Simulation summary

Compound; Symmetry; System; Functional; Remark; γ_surf [J/m^2]
Te4Zr5 (001) surface; I4/m; d_slab = 3.8 Å; PBEsol; -; 1.25
PtRu2Ti3 (110) surface; P4/mmm; d_slab = 4.4 Å; r²SCAN+SOC; doubtful: it includes the strain energy of another functional's geometry; 2.02
AlCsH2 (100) surface; Cmcm; d_slab = 5.9 Å; HSE06; -; 0.26
Y6GeTe3Se2; C2/m; (010) surface, 18.6 Å film; r²SCAN; -; 0.82
Au4Sc (001) surface; I4/m; d_slab = 8.1 Å; HSE06; doubtful: it includes the strain energy of another functional's geometry; 1.44
HgSnS; P21/m; (010) surface, 11.9 Å film; r²SCAN; doubtful: it includes the strain energy of another functional's geometry; 0.30
NiCo2Ge2; P-6m2; (11-20) surface, 3.9 Å film; PBEsol; not the ground state; 1.53
Pb3S4Sn (010) surface; C2/m; d_slab = 10.4 Å; HSE06; doubtful: it includes the strain energy of another functional's geometry; 0.44
AgPt2Sc4 (10-11) surface; R-3m; d_slab = 11.8 Å; PBEsol; -; 1.50
BaI4 (010) surface; P-1; d_slab = 15.7 Å; r²SCAN; -; 0.18
Ag6MgPd2 (100) surface; C2/m; d_slab = 11.5 Å; EAM (force field); -; 1.17
Sc3Si; Pnma; (010) surface, 12.6 Å film; MACE-MPA-0 (machine-learned potential); -; 1.43
La3Y2 (10-11) surface; R-3m; d_slab = 9.3 Å; PET-OMAD-S (machine-learned potential); -; 0.69
BaGeIrSn (100) surface; P4/nmm; d_slab = 4.2 Å; HSE06; doubtful: it includes the strain energy of another functional's geometry; 0.74
P3Tc (010) surface; Pnma; d_slab = 4.6 Å; HISS; doubtful: it includes the strain energy of another functional's geometry; 1.66
RuO2 (ruthenia); C2/m; (100) slab, d_slab = 13.8 Å; r²SCAN; -; 1.26
Al2Mo2Ti (100) surface; P4/mbm; d_slab = 6.7 Å; PBEsol; -; 2.78
AlNV2 (11-20) surface; P63/mmc; d_slab = 4.3 Å; HSE06; doubtful: it includes the strain energy of another functional's geometry; 2.17
CdGa2HfO6 (10-10) surface; P-3m1; d_slab = 5.9 Å; MACE-MPA-0 (machine-learned potential); -; 0.42
C2Hf4N3Nb (010) surface; Cm; d_slab = 6.8 Å; r²SCAN+D3(BJ); -; 2.03
AgCs2F6Sc (110) surface; Fm-3m; d_slab = 6.3 Å; HSE06; -; 0.28
Ga2Al2NP3; R3m; (11-20) surface, 7.3 Å film; SevenNet-0+D3(BJ) (machine-learned potential); -; 0.78
GeMgYb (100) surface; Pnma; d_slab = 3.6 Å; PBEsol; -; 0.97
Y6BSe3S2; C2/m; (010) surface, 11.7 Å film; MACE-MPA-0 (machine-learned potential); -; 0.82
C4HfMoNb2 (010) surface; C2/m; d_slab = 7.9 Å; HSE12s; doubtful: it includes the strain energy of another functional's geometry; 3.29
Ca3Ge2La (110) surface; Pmc21; d_slab = 12.7 Å; r²SCAN+D3(BJ)-ATM; doubtful: it includes the strain energy of another functional's geometry; 1.01
As2La3S (100) surface; Immm; d_slab = 8.5 Å; GAM; -; 0.93
Rb2PdO2; Cmc21; (010) surface, 5.6 Å film; r²SCAN+D3(BJ); -; 0.55
Al3IrRh2 (110) surface; P4/mmm; d_slab = 8.4 Å; PET-MAD-S 1.6 (machine-learned potential); -; 2.13
VRh3; P63/mmc; (0001) surface, 12.8 Å film; LDA; doubtful: it includes the strain energy of another functional's geometry; 2.85
LaSe2 (lanthanum diselenide); Immm; (100) slab, d_slab = 6.4 Å; r²SCAN; -; 0.83
Cd3Gd (10-10) surface; P63/mmc; d_slab = 11.4 Å; PBEsol; -; 1.00